Simulation summary

Q: What does DFT (r2SCAN) give for Pt2TiGa in Pmmn?
A: The Re ε_r at 633 nm wavelength is 3.7 and the imaginary part of the relative permittivity at 633 nm is 23.

Task: estimate the DFT (r2SCAN) result for La2PdZn7 in P-4m2.
Answer: Re ε_r at 633 nm wavelength -9.1 and imaginary part of the relative permittivity at 633 nm 14

Q: What does DFT (r2SCAN) give for Fe6Zn2B in Fm-3m?
A: The Re ε_r at 633 nm wavelength is -6.9 and the imaginary part of the relative permittivity at 633 nm is 21.

Q: What does DFT (r2SCAN) give for PrNiZn in P-62m?
A: The Re ε_r at 633 nm wavelength is 0.00 and the imaginary part of the relative permittivity at 633 nm is 19.

Task: estimate the DFT (r2SCAN) result for HfNiAu in I4mm.
Answer: Re ε_r at 633 nm wavelength 15 and imaginary part of the relative permittivity at 633 nm 13

Task: estimate the r²SCAN+rVV10 result for Sn3Bi in P4/mmm.
Answer: Re ε_r at 633 nm wavelength -37 and imaginary part of the relative permittivity at 633 nm 10

Task: estimate the DFT (r2SCAN) result for HfPd4Zn3 in Pmma.
Answer: Re ε_r at 633 nm wavelength -3.3 and imaginary part of the relative permittivity at 633 nm 14

Q: What does DFT (r2SCAN) give for La2Ni3AuSb4 in P-4m2?
A: The Re ε_r at 633 nm wavelength is 0.68 and the imaginary part of the relative permittivity at 633 nm is 18.